Simulation summary

SevenNet-l3i5 (machine-learned potential) predicts that In₂AsSb in P3m1, no. 156 has a V/N of 33.0 Å^3/atom.